First-principles data

an unsupported (001) nanosheet comprising 6 cationic layers of orthorhombic Pca21-Hf$_{0.5}$Zr$_{0.5}$O$_{2}$ (H$_{2}$O coverage of 4 per 26 Å² on each side, polar axis along [001], Hf and Zr on alternating planes, faces identified by the as-cut polarization) was studied in r2SCAN+rVV10 (remark: not checked against measurements; the film left that phase as it relaxed, and what it became depends on the search), where its avg. O bond length (O CN = 3, negative polar face) equals 2.08 Å, its mean Bader charge on O atoms coordinated to 3 cations on the negatively poled surface equals -1.30 e, its average M–(μ_2-OH) bond length at the P− surface equals 2.19 Å, its mean Bader charge on OH bonded to 2 cations at the negative polar face equals -0.69 e and its mean Bader charge of H2O bound to no cations (at the polarization's negative face) equals -0.01 e.

Within r2SCAN+rVV10, a free-standing (011) film of 8 cation layers cut from antipolar orthorhombic (Pbca) ZrO2 (indexed on a 10.1 × 5.3 × 5.1 Å cell, with 3 H2O taken up on each face per 74 Å² cell) (remark: not checked against measurements; sensitive to the arrangement of H) is found to have a mean cation–O bond length for 3-coordinate O on the lower-vacuum-level side of 2.13 Å, an average Bader charge of O bonded to 3 cations at the surface with the lower vacuum level of -1.32 e, an average bond length of OH bonded to 1 cation on the surface with the lower vacuum level of 1.99 Å, an average OH Bader charge on the termination with the lower vacuum level (species bound to 1 cation) of -0.67 e, an average cation–OH bond length for OH coordinated to 2 cations on the lower-vacuum-level face of 2.18 Å and an average net Bader charge of OH with 2 cation neighbors at the lower-vacuum-level surface of -0.70 e.